DFT results

Compound	Symmetry	Case	Theory	Remark	Result
Ru2Co2CuAl5	P4/mmm	(110) surface, 4.2 Å film	PBEsol+DMFT	-	long-time d-shell moment in the paramagnet (maximum over sites) 0.608 μ_B; largest instantaneous d-shell magnetic moment 1.458 μ_B; mass enhancement factor 1.714
copper metasilicate	#51	boron substituting for copper, 1 of 8 replaced	r²SCAN+D3(BJ)	not the ground state	total magnetization of the cell 6 μ_B; largest local magnetic moment (spin contribution) 0.709 μ_B
(110) Ta$_{2}$Co$_{2}$AlSb surface	I-42d	8.2-Å-thick slab	r²SCAN+rVV10	-	vacuum work function 4.4 eV
Au$_{2}$AgTe$_{4}$	C2/c	-	HISS	-	mean density of states in a window of roughly ±0.4 eV centred on E$_{F}$ 0.338 states/eV per atom
HfV$_{6}$P$_{4}$	P-6m2	neutral hafnium-on-vanadium antisite (Hf$_\text{V}$) (4-fold site), 33 atoms per supercell, pure elements as reference	HSE06 hybrid DFT	doubtful: it includes the strain energy of another functional's geometry	energy of formation 1.3 eV
GaAlNAs	P222$_{1}$	selenium on the arsenic site (Se$_\text{As}$), substitution level 1/8	DFT (PBEsol)	-	mean density of states in a window of roughly ±0.4 eV centred on E$_{F}$ 0.085 states/eV per atom
AgHg2AlS4	Ama2	-	HSE06 hybrid DFT	-	hole effective mass (harmonic mean over directions) 0.377 mₑ
HfZrTa$_{4}$Mo$_{2}$C$_{6}$	Pm	-	PET-MAD-S 1.6 (machine-learned potential)	-	B$_{0}$ 250 GPa